Simulation summary

With PET-OMat-S+D3(BJ) (machine-learned potential), we obtain for trigonal F3Lu (P-3m1, No. 164) a cell volume per atom of 13.6 Å^3/atom.
Calculations on wurtzite MgO with PBEsol yield an electron effective mass of 0.34 mₑ.
Calculations on trigonal AlGaInSb3 (P3m1, No. 156) with PBE yield a ΔHf of -0.14 eV atom⁻¹.
Calculations on orthorhombic BaO6PbSn2 (Amm2, No. 38) (-1.6% biaxial strain in the (001) plane) with PBE yield a cell volume per atom of 14.2 Å^3/atom.